Calculated properties

Q: What does optB88-vdW//r²SCAN+rVV10 give for tetrakis(dimethylamido)hafnium adsorbed on a full inhibitor layer of butylphosphonic acid (bound by BuPO3H2 + OH* → PC4H10O3* + H2O; 3.3 per nm²) on amorphous HfO2 surface with an OH density of 6.7 nm⁻² (supercell area of 1.19 nm²) (remark: not checked against measurements; one patch of a glass that a learned potential made)?
A: The adsorption energy of the intact molecule, negative when bound is -1.05 eV.

Task: estimate the rev-vdW-DF2//r²SCAN+rVV10 result for HfCl4 adsorbed on a full inhibitor layer of HCOOH (bound by HCOOH → CHO2* + ½ H2; 6.7 per nm²) on clean (111) surface of copper (supercell area of 1.48 nm²) (remark: not checked against measurements; the inhibitors move aside, over an unknown barrier).
Answer: adsorption energy of the intact molecule, negative when bound -1.46 eV

Task: estimate the ωB97M-V//r²SCAN+rVV10 result for MoO2Cl2 adsorbed on a full inhibitor layer of HCOOH (bound by HCOOH + OH* → CHO2* + H2O; 4.5 per nm²), less one molecule per cell, on amorphous Al2O3 surface with an OH density of 7.2 nm⁻² (supercell area of 1.11 nm²) (remark: not checked against measurements; one patch of a glass that a learned potential made; the slab has a lower form).
Answer: adsorption energy of the intact molecule, negative when bound -0.88 eV

Q: What does optB88-vdW//r²SCAN+rVV10 give for HfCl4 adsorbed on a full inhibitor layer of 1,2-ethanedithiol (bound by ethanedithiol → C2H4* + 2 S* + H2; 2.0 per nm²), less one molecule per cell, on clean (110) surface of tungsten (supercell area of 1.48 nm²) (remark: not checked against measurements)?
A: The adsorption energy of the intact molecule, negative when bound is -1.94 eV.

Q: What does rev-vdW-DF2//r²SCAN+rVV10 give for tetrakis(dimethylamido)hafnium adsorbed on a full inhibitor layer of trimethoxy(propyl)silane (bound by Si(nPr)(OMe)3 → SiC5H13O2* + CH2O* + ½ H2; 2.0 per nm²), less one molecule per cell, on clean (110) surface of molybdenum (supercell area of 1.54 nm²) (remark: not checked against measurements)?
A: The adsorption energy of the intact molecule, negative when bound is -0.59 eV.

Task: estimate the r²SCAN+rVV10 result for H2 adsorbed on amorphous Si3N4 substrate (NH2 density 4.3/nm², NH density 4.3/nm²) after HCl-eliminating chemisorption of the WCl5 precursor on N-H* to give N-WCl4* (supercell area of 1.16 nm²) (remark: not checked against measurements; one patch of a glass that a learned potential made; the slab has a lower form).
Answer: adsorption energy of the intact molecule, negative when bound -0.08 eV

Q: What does optB88-vdW//r²SCAN+rVV10 give for dicarbonyl(cyclopentadienyl)(ethyl)ruthenium adsorbed on a full inhibitor layer of butanethiol (bound by BuSH → C4H9S* + ½ H2; 5.7 per nm²), less one molecule per cell, on bare Ru(0001) (1.57 nm² cell) (remark: not checked against measurements)?
A: The adsorption energy of the intact molecule, negative when bound is -0.81 eV.

Q: What does optB88-vdW//r²SCAN+rVV10 give for tricarbonyl(trimethylenemethane)ruthenium adsorbed on a full inhibitor layer of benzotriazole (bound by benzotriazole + OH* → C6H4N3* + H2O; 2.1 per nm²) on amorphous SiO2 surface with an OH density of 4.1 nm⁻² (supercell area of 1.45 nm²) (remark: not checked against measurements; one patch of a glass that a learned potential made; the slab has a lower form)?
A: The adsorption energy of the intact molecule, negative when bound is -1.06 eV.

Task: estimate the r²SCAN+rVV10 result for (tert-butyl)phosphine adsorbed on Si(100)-(2×1):Cl with one Cl per dimer atom (supercell area of 1.18 nm²) (remark: not checked against measurements).
Answer: adsorption energy of the intact molecule, negative when bound -0.29 eV

Task: estimate the r²SCAN+rVV10 result for bis(ethylcyclopentadienyl)ruthenium adsorbed on a full inhibitor layer of butyltrihydroxysilane (bound by Si(nBu)(OH)3 → SiC4H11O3* + ½ H2; 5.6 per nm²) on clean TiN(100) surface (supercell area of 1.78 nm²) (remark: not checked against measurements; its electronic state is in doubt).
Answer: adsorption energy of the intact molecule, negative when bound -0.49 eV

Q: What does r²SCAN+rVV10 give for tris(acetylacetonato)ruthenium adsorbed on amorphous Ta2O5 surface with an OH density of 4.7 nm⁻² (supercell area of 1.27 nm²) (remark: not checked against measurements; crowded by its periodic images; one patch of a glass that a learned potential made; the slab has a lower form)?
A: The adsorption energy of the intact molecule, negative when bound is -1.92 eV.